| Formula | System | Theory | Remark | Result |
|---|---|---|---|---|
| bare Ru(0001) | reaction Hacac → C5H7O2* + H* (by C-H scission; Hacac = acetylacetone (enol)), 1.01 nm² cell, gas at 10 Pa | transition-state theory on optB88-vdW//r²SCAN+rVV10 | r2SCAN+rVV10 missed its lab check on sticking probabilities | log10 of the net rate per site in s⁻¹, ignoring competing reactions (150 °C) 4.4; log10 of the net rate per site in s⁻¹, ignoring competing reactions (250 °C) 4.4; log10 of the net rate per site in s⁻¹, ignoring competing reactions (350 °C) 4.3; log10 of the net rate per site in s⁻¹, ignoring competing reactions (450 °C) 4.3 |
| bare Mo(110) | reaction [C4H9S]* + MoO2(acac)2 → acac* + [C4H9S]MoO2(acac) (MoO2(acac)2 = bis(acetylacetonato)dioxomolybdenum) at a full inhibitor layer of butanethiol (bound by BuSH → C4H9S* + ½ H2; 5.9 per nm²), 1.54 nm² cell, gas at 10 Pa | transition-state theory on optB88-vdW//r²SCAN+rVV10 | not checked against measurements; a structure isn't fully relaxed; from a constrained structure, not a true saddle; its electronic state is in doubt; the final products' energy is unknown; with estimated vibrations | log10 of the net rate per site in s⁻¹, ignoring competing reactions (150 °C) -78.9; log10 of the net rate per site in s⁻¹, ignoring competing reactions (250 °C) -64.9; log10 of the net rate per site in s⁻¹, ignoring competing reactions (350 °C) -55.3 |
| amorphous Si3N4, surface groups: 4.3 NH2/nm² + 4.3 NH/nm² | reaction RuCpEt(CO)2 → RuC9H10O2* (in which the surface's Si-N bond parts; RuCpEt(CO)2 = dicarbonyl(cyclopentadienyl)(ethyl)ruthenium) at a full inhibitor layer of acetic acid (bound by AcOH + NH2* → C2H3O2* + NH3; 4.3 per nm²), 1.16 nm² cell, gas at 10 Pa | transition-state theory on r²SCAN+rVV10 | not checked against measurements; its edge-sharing tetrahedra may be unusually reactive; one patch of a glass that a learned potential made; the product can fall back, so it assumes a further step that takes 1 s; the slab has a lower form; with estimated vibrations | log10 of the net rate per site in s⁻¹, ignoring competing reactions (150 °C) -14.7; log10 of the net rate per site in s⁻¹, ignoring competing reactions (250 °C) -12.6; log10 of the net rate per site in s⁻¹, ignoring competing reactions (350 °C) -12.2 |
| amorphous SiO2 with 4.1 OH per nm² | reaction O-H* + Si(nPr)(OMe)3 → O-Si(nPr)(OMe)2* + MeOH (Si(nPr)(OMe)3 = trimethoxy(propyl)silane), 1.45 nm² cell, gas at 10 Pa | transition-state theory on r²SCAN+rVV10 | this method missed its lab check on sticking probabilities; one patch of a glass that a learned potential made; the slab has a lower form | log10 of the net rate per site in s⁻¹, ignoring competing reactions (150 °C) -4.2; log10 of the net rate per site in s⁻¹, ignoring competing reactions (250 °C) -4.2; log10 of the net rate per site in s⁻¹, ignoring competing reactions (350 °C) -4.2; log10 of the net rate per site in s⁻¹, ignoring competing reactions (450 °C) -4.2 |
| bare C54-TiSi2(001) | reaction C4H7O* → C3H7* + CO* at a full inhibitor layer of butanal (bound by butanal → C4H7O* + H*; 3.8 per nm²), 1.57 nm² cell | transition-state theory on optB88-vdW//r²SCAN+rVV10 | r2SCAN+rVV10 missed its lab check on layers' densities and losses; the product can fall back, so it assumes a further step that takes 1 s; the products may lie far above their lowest places; the slab has a lower form | log10 of the net rate per site in s⁻¹, ignoring competing reactions (150 °C) -14.7; log10 of the net rate per site in s⁻¹, ignoring competing reactions (250 °C) -11.9; log10 of the net rate per site in s⁻¹, ignoring competing reactions (350 °C) -10.0; log10 of the net rate per site in s⁻¹, ignoring competing reactions (450 °C) -8.6 |
| a-TiO2 (4.1 OH/nm²) | reaction O-H* + MoO2Cl2 → O-MoO2Cl* + HCl at a full inhibitor layer of butanethiol (bound by BuSH + OH* → C4H9S* + H2O; 2.7 per nm²), 1.46 nm² cell, gas at 10 Pa | transition-state theory on r²SCAN+rVV10 | not checked against measurements; an unconfirmed saddle; one patch of a glass that a learned potential made; other bonds change too; the separated products may be too high; with estimated vibrations | log10 of the net rate per site in s⁻¹, ignoring competing reactions (250 °C) 4.2; log10 of the net rate per site in s⁻¹, ignoring competing reactions (400 °C) 3.6; log10 of the net rate per site in s⁻¹, ignoring competing reactions (550 °C) 3.0 |
| a-HfO2 (6.7 OH/nm²) | reaction O-H* + HfCl4 → O-HfCl3* + HCl at a full inhibitor layer of CF3COOH (bound by CF3COOH + OH* → C2O2F3* + H2O; 4.2 per nm²), less one molecule per cell,, 1.19 nm² cell, gas at 10 Pa | transition-state theory on HSE06-D3(BJ)//r²SCAN+rVV10 | not checked against measurements; from a constrained structure, not a true saddle; one patch of a glass that a learned potential made; the products lie above the transition state; with estimated vibrations | log10 of the net rate per site in s⁻¹, ignoring competing reactions (150 °C) -2.4; log10 of the net rate per site in s⁻¹, ignoring competing reactions (250 °C) -1.6; log10 of the net rate per site in s⁻¹, ignoring competing reactions (350 °C) -1.3 |
| amorphous Al2O3 with 7.2 OH per nm² | reaction O-H* + SiPh(OMe)3 → O-SiPh(OMe)2* + MeOH (SiPh(OMe)3 = trimethoxy(phenyl)silane), 2.22 nm² cell, gas at 10 Pa | transition-state theory on r²SCAN+rVV10 | this method missed its lab check on sticking probabilities; a higher saddle may lie on the way; a lower path may exist; an unconfirmed saddle; one patch of a glass that a learned potential made; the saddle may be that of another motion; the slab has a lower form; with estimated vibrations | log10 of the net rate per site in s⁻¹, ignoring competing reactions (150 °C) 4.3; log10 of the net rate per site in s⁻¹, ignoring competing reactions (250 °C) 4.2; log10 of the net rate per site in s⁻¹, ignoring competing reactions (350 °C) 4.2; log10 of the net rate per site in s⁻¹, ignoring competing reactions (450 °C) 4.0 |